Compound & Space group & Functional & Work function [eV] \\
\hline
(100)-oriented AgIrTe4 surface & P2/m & r2SCAN+rVV10 & 5.2 \\